β-ZrF4(100) with one added ZrF4 unit, reaction Zr(NMe2)2* + F* + HNMe2(g) → Zr(NMe2)3* + HF(g) at the added Zr atom (originally bonded to 6 F), 1.54 nm² cell; HSE06-D3(BJ)//r2SCAN+rVV10 (remark: not checked against measurements; a state may be metastable); reaction energy of the ligand's uptake: 0.34 eV
α-Al2O3(0001) slab with a fluorinated surface holding 10.2 F per nm², reaction Al* + F* + Ga(NMe2)3(g) → Al(NMe2)* + GaF(NMe2)2(g) at a top Al atom (originally bonded to 3 F and 3 O), 1.37 nm² supercell with the surface rebuilt; HSE06-D3(BJ)//r2SCAN+rVV10 (remark: not checked against measurements; the surface has many rebuilt forms, and lower ones may exist); reaction energy of the ligand's uptake: -0.85 eV
CoCl2(10-14) with one added CoCl2 unit, reaction Co* + Cl* + HNMe2(g) → Co(NMe2)* + HCl(g) at the added Co atom (originally bonded to 4 Cl), 1.49 nm² cell; HSE06-D3(BJ)//r2SCAN+rVV10 (remark: not checked against measurements); reaction energy of the ligand's uptake: 0.49 eV
(01-12) GaF3 with one additional GaF3 unit, reaction Ga(HCOO)* + F* + HCOOH(g) → Ga(HCOO)2* + HF(g) at the added Ga atom (originally bonded to 6 F), in-plane supercell area: 2.01 nm2; r2SCAN+rVV10 (remark: not checked against measurements; a state may be metastable); reaction energy of the ligand's uptake: -0.64 eV
fluorinated monoclinic ZrO2(-111) surface at a F coverage of 18.0 nm⁻², reaction Zr(HCOO)* + F* + HCOOH(g) → Zr(HCOO)2* + HF(g) at a top Zr atom (originally bonded to 6 F; already out on the surface, 6.4 Å from its lattice site), 1.33 nm² supercell with the surface rebuilt; RPBE//r2SCAN+rVV10 (remark: not checked against measurements; includes a rearrangement of the surface; the surface has many rebuilt forms, and lower ones may exist; the surface is metastable, as it has a lower form); reaction energy of the ligand's uptake: 0.23 eV
pristine hexagonal La2O3(0001), reaction LaCl3* + pyridine(g) → LaCl3(py)* (py = pyridine) at a top La atom (originally bonded to 6 O), in-plane supercell area: 1.20 nm2; HSE06-D3(BJ)//r2SCAN+rVV10 (remark: not checked against measurements; a state may be metastable); reaction energy of the ligand's uptake: -0.50 eV
ZnF2(110) slab, reaction Zn* + en(g) → Zn(en)* (en = ethylenediamine) at a top Zn atom (originally bonded to 5 F), in-plane supercell area: 1.65 nm2; HSE06-D3(BJ)//r2SCAN+rVV10 (remark: not checked against measurements); reaction energy of the ligand's uptake: -2.87 eV
adsorbate-free In2O3(111) (bixbyite), reaction In* + CH3OH(g) → In(OCH3)* + H* (on O) at a top In atom (originally bonded to 5 O), in-plane supercell area: 1.78 nm2; ωB97M-V//r2SCAN+rVV10 (remark: not checked against measurements; a state may be metastable); reaction energy of the ligand's uptake: -1.62 eV
amorphous SiO2 at a free-OH density of 1.4 nm⁻², reaction Si(HCOO)* + HCOOH(g) → Si(HCOO)2* + H* (on O) at a top Si atom (originally bonded to 4 O), in-plane supercell area: 1.45 nm2; RPBE//r2SCAN+rVV10 (remark: not checked against measurements; a state may be metastable; another Si also takes a fifth neighbour, which the equation doesn't show; one patch of a glass that a learned potential made; the site is in a strained three-membered ring; the surface is metastable, as it has a lower form); reaction energy of the ligand's uptake: 0.03 eV
clean β-Ga2O3(010), reaction Ga(acnac)* + Hacnac(g) → Ga(acnac)2* + H* (on O) (acnac = 4-iminopent-2-en-2-olate) at a top Ga atom (originally bonded to 3 O), in-plane supercell area: 1.37 nm2; HSE06-D3(BJ)//r2SCAN+rVV10 (remark: not checked against measurements; the surface is metastable, as it has a lower form); reaction energy of the ligand's uptake: -2.11 eV
fivefold site of FeF3(01-12), reaction Fe* + F* + SiCl4(g) → FeCl* + SiFCl3(g) at a top Fe atom (originally bonded to 5 F), in-plane supercell area: 1.33 nm2; rev-vdW-DF2//r2SCAN+rVV10 (remark: not checked against measurements; a state may be metastable); reaction energy of the ligand's uptake: -0.52 eV
SnF4(001), reaction Sn(tfac)* + F* + Htfac(g) → Sn(tfac)2* + HF(g) (tfac = trifluoroacetylacetonate) at a top Sn atom (originally bonded to 6 F), 1.65 nm² cell; RPBE//r2SCAN+rVV10 (remark: not checked against measurements); reaction energy of the ligand's uptake: 0.41 eV
(10-14) NiCl2 with one additional NiCl2 unit, reaction Ni* + Cl* + CH3OH(g) → Ni(OCH3)* + HCl(g) at the added Ni atom (originally bonded to 4 Cl), in-plane supercell area: 1.44 nm2; rev-vdW-DF2//r2SCAN+rVV10 (remark: not checked against measurements; its electronic state is in doubt); reaction energy of the ligand's uptake: 0.21 eV
GaN(0001) with Cl at three quarters of a monolayer relative to the top Ga layer, reaction Ga* + Cl* + HI(g) → GaI* + HCl(g) at a top Ga atom (originally bonded to 3 N and 2 Cl), in-plane supercell area: 1.05 nm2; HSE06-D3(BJ)//r2SCAN+rVV10 (remark: not checked against measurements; the polar slab has an unscreened field); reaction energy of the ligand's uptake: -0.38 eV
LiF(100) slab, reaction Li* + F* + Htfac(g) → Li(tfac)* + HF(g) (tfac = trifluoroacetylacetonate) at a top Li atom (originally bonded to 5 F), in-plane supercell area: 1.18 nm2; RPBE//r2SCAN+rVV10 (remark: not checked against measurements); reaction energy of the ligand's uptake: 1.25 eV
ZrF4 in the amorphous phase, reaction ZrBr2* + F* + SiBr4(g) → ZrBr3* + SiFBr3(g) at a top Zr atom (originally bonded to 6 F), in-plane supercell area: 1.39 nm2; r2SCAN+rVV10 (remark: not checked against measurements; a state may be metastable; one site of one small amorphous model); reaction energy of the ligand's uptake: 0.29 eV
InF3(01-12), reaction In(dmae)2* + F* + Hdmae(g) → In(dmae)3* + HF(g) (dmae = 2-dimethylaminoethoxide) at a top In atom (originally bonded to 6 F), 1.17 nm² cell; rev-vdW-DF2//r2SCAN+rVV10 (remark: not checked against measurements; crowded by its periodic images); reaction energy of the ligand's uptake: 0.34 eV
LaF3(0001) slab, reaction La* + F* + NH3(g) → La(NH2)* + HF(g) at a top La atom (originally bonded to 9 F), in-plane supercell area: 1.33 nm2; HSE06-D3(BJ)//r2SCAN+rVV10 (remark: not checked against measurements); reaction energy of the ligand's uptake: 1.42 eV
(111)-oriented β-PbF2 surface, reaction Pb* + NH3(g) → Pb(NH3)* at a top Pb atom (originally bonded to 7 F), in-plane supercell area: 1.35 nm2; rev-vdW-DF2//r2SCAN+rVV10 (remark: not checked against measurements); reaction energy of the ligand's uptake: -0.55 eV
α-AlF3(01-12) at the hexacoordinated surface site, reaction Al(NMe3)* + NMe3(g) → Al(NMe3)2* at a top Al atom (originally bonded to 6 F), in-plane supercell area: 1.92 nm2; rev-vdW-DF2//r2SCAN+rVV10 (remark: not checked against measurements; a state may be metastable); reaction energy of the ligand's uptake: 0.19 eV
YF3(010) slab, reaction YBr* + F* + HBr(g) → YBr2* + HF(g) at a top Y atom (originally bonded to 8 F), in-plane supercell area: 1.66 nm2; rev-vdW-DF2//r2SCAN+rVV10 (remark: not checked against measurements); reaction energy of the ligand's uptake: 0.14 eV
MnCl2(10-14) slab, reaction Mn* + N2H4(g) → Mn(N2H4)* at a top Mn atom (originally bonded to 5 Cl), in-plane supercell area: 1.58 nm2; RPBE//r2SCAN+rVV10 (remark: not checked against measurements); reaction energy of the ligand's uptake: -0.56 eV
Fe(110) carrying one adatom, reaction FeCl2* + PMe3(g) → FeCl2(PMe3)* at the added Fe atom (originally bonded to 4 Fe), in-plane supercell area: 1.44 nm2; rev-vdW-DF2//r2SCAN+rVV10 (remark: not checked against measurements; a ligand lies nearer to the terrace than to the adatom; a state may be metastable); reaction energy of the ligand's uptake: -1.70 eV
β-Si3N4(0001) slab whose surface carries 6.0 F atoms and 6.0 NH species per nm², reaction Si* + F* + SiBr4(g) → SiBr* + SiFBr3(g) at a top Si atom (originally bonded to 3 N and 1 F), in-plane supercell area: 1.50 nm2; rev-vdW-DF2//r2SCAN+rVV10 (remark: not checked against measurements); reaction energy of the ligand's uptake: 0.18 eV